First-principles data

Compound	Space group	Functional	Result
HgZnSeTe	R3m	Stillinger-Weber (force field)	Voigt–Reuss–Hill shear modulus 19.13 GPa; E_VRH 51.47 GPa; second-order elastic constant C11 77.24 GPa; second-order elastic constant C12 41.55 GPa; second-order elastic constant C13 42.50 GPa; second-order elastic constant C33 94.39 GPa
TaSiC2	P-4m2	DFT-PBE	enthalpy of formation 0.19 eV per atom